amorphous InGaZnO4, O atom (bonded to 2 In and 2 Ga; to 1 In and 2 Ga without the defect; 3.77 Å from the defect) at interstitial H (charge -1; as H on metal; nearest metals Zn at 1.6 Å, Zn at 1.7 Å, In at 3.2 Å, In at 3.2 Å and Ga at 3.3 Å); HSE06 on r²SCAN geometries (remark: such values missed their lab check; a learned potential made the glass; usually not the lowest form at this charge); C_Q (e²qQ/h) of ¹⁷O: -2.49 MHz